Simulation summary

| Formula | Space group | System | Method | Computed smallest direct gap [eV] |
|---|---|---|---|---|
| CdZnTe2(1 1 0) surface | I-42d | 6.7 Å thick | PBEsol | 1.648 |